DFT (PBEsol) predicts that YMn2C2 [I4/mmm, No. 139] (at the lattice parameters of YMn2B2) has a density of states within about 0.2 eV of the Fermi level of 0.811 states/eV per atom, a spin polarisation near the Fermi level of -3.77 %, a largest spin moment on one atom of 0.786 μB, a magnetocrystalline anisotropy (positive for an easy axis) of 0.072 meV/atom, a magnetocrystalline anisotropy per volume (positive for an easy axis) of 0.996 MJ/m³ and an orbital moment of the most magnetic element of 0.009 μB. DFT (PBEsol) predicts that PbZnTe2 [P4/mmm, No. 123] has a density of states within about 0.2 eV of the Fermi level of 0.299 states/eV per atom and a mean Fermi velocity of 6.231 10⁵ m/s. SCAN+rVV10 predicts that Ni8Zn [I4/mmm, No. 139] has a density of states within about 0.2 eV of the Fermi level of 1.054 states/eV per atom, a spin polarisation near the Fermi level of -68.02 % and a largest spin moment on one atom of 0.638 μB. DFT (PBEsol) predicts that La3Fe2Ge4 [C2/m, No. 12] (sheared by +3.6% between the [100] and [010] axes) has a density of states within about 0.2 eV of the Fermi level of 0.859 states/eV per atom, a spin polarisation near the Fermi level of -11.55 %, a largest spin moment on one atom of 0.356 μB, an energy relative to the unstrained cell of 5.619 meV/atom and a shear stress of 2.393 GPa. rev-vdW-DF2 predicts that Zr3S2Te4 [P3m1, No. 156] has a density of states within about 0.2 eV of the Fermi level of 0.275 states/eV per atom. r2SCAN+D3(BJ) predicts that PtNO2F6 [Cmmm] (+0.8% uniaxial strain along [010]) has a density of states within about 0.2 eV of the Fermi level of 0.550 states/eV per atom, a spin polarisation near the Fermi level of -94.52 %, a largest spin moment on one atom of 0.478 μB, an energy relative to the unstrained cell of 0.033 meV/atom and a uniaxial stress, positive in tension of 0.302 GPa. EV93 predicts that FeNi5 [P4/mmm, No. 123] (biaxial ε_∥ = +2%, (001) plane) has a density of states within about 0.2 eV of the Fermi level of 1.194 states/eV per atom, a spin polarisation near the Fermi level of -73.11 % and a largest spin moment on one atom of 2.691 μB. DFT (PBEsol) predicts that Pt3Au7 [Amm2, No. 38] (at the lattice parameters of Pt3Pd7) has a density of states within about 0.2 eV of the Fermi level of 0.447 states/eV per atom. optB88-vdW gives cubic perovskite SrFeO3 (biaxial ε_∥ = +2%, (111) plane) a density of states within about 0.2 eV of the Fermi level of 0.231 states/eV per atom, a spin polarisation near the Fermi level of -26.99 % and a largest spin moment on one atom of 2.879 μB. Measurements on unstrained SrFeO3 (cubic perovskite, Pm-3m) find an ordered moment of 2.7 μB (for Fe, spiral order, near-stoichiometric oxygen). r2SCAN+rVV10 predicts that CsCl-type RhIn [Pm-3m, No. 221] (biaxial ε_∥ = -0.5%, (110) plane) has a density of states within about 0.2 eV of the Fermi level of 0.569 states/eV per atom, a mean Fermi velocity of 3.949 10⁵ m/s, an energy relative to the unstrained cell of 0.600 meV/atom and a mean in-plane stress, positive in tension of -1.266 GPa. DFT (PBEsol) predicts that Fe5Ir [Cmmm, No. 65] (P = 7.5 GPa) has a density of states within about 0.2 eV of the Fermi level of 0.974 states/eV per atom, a spin polarisation near the Fermi level of 19.62 % and a largest spin moment on one atom of 2.400 μB. r2SCAN meta-GGA predicts that WAg2Ni2 [C2/m] (-3% biaxial strain in the (001) plane, other dimensions held) has a density of states within about 0.2 eV of the Fermi level of 0.333 states/eV per atom. DFT-LDA gives Mg2PdAl [P4/mmm, No. 123] a density of states within about 0.2 eV of the Fermi level of 0.350 states/eV per atom and a mean Fermi velocity of 9.129 10⁵ m/s. TM gives ZrNb4Co [P4/mmm, No. 123] a density of states within about 0.2 eV of the Fermi level of 1.304 states/eV per atom. rev-vdW-DF2 predicts that LuHgSn2 [P4/nmm, No. 129] (at the lattice parameters of LuGaSn2) (remark: doubtful) has a density of states within about 0.2 eV of the Fermi level of 0.405 states/eV per atom. DFT-LDA predicts that Rb2PdPtO4 [Amm2, No. 38] (biaxial ε_∥ = +2.4%, (100) plane) has a density of states within about 0.2 eV of the Fermi level of 0.793 states/eV per atom, an energy relative to the unstrained cell of 4.901 meV/atom and a mean in-plane stress, positive in tension of 1.614 GPa.